Mo bicrystal (bcc) with C interstitial at its asymmetric Σ27 (1 -4 1)/(-11 -4 5) boundary, 35.4°, site ranked 7 of 67 from the most stable by a learned potential, 0.79 solute atoms per nm² / RPBE (remark: not checked against measurements) / segregation energy relative to the most stable bulk Mo site (negative = bound) -1.91 eV